Calculated properties

formula  symmetry  case  functional  remark  total magnetic moment per atom [μB per atom]
U2IrC2  I4/mmm  -  r2SCAN  -  0.53
ScCr2B6  P6/mmm  -  r2SCAN  -  0.41
CoWF6  R-3  -  HSE06  -  0.12
Ir2Co3PtAl2  Pmmm  -  r2SCAN+rVV10  -  0.82
CoAg6Al  P4/mmm  (001) plane strained biaxially by +2.25%  PBEsol  -  0.00
Mn6FeGaO2  Fm-3m  -  r2SCAN  -  2.39
MoCo7  P-6m2  -  MS-B86bl  doubtful  0.96
Pu2Pt2In  P4/mbm  -  r2SCAN  not the ground state  2.05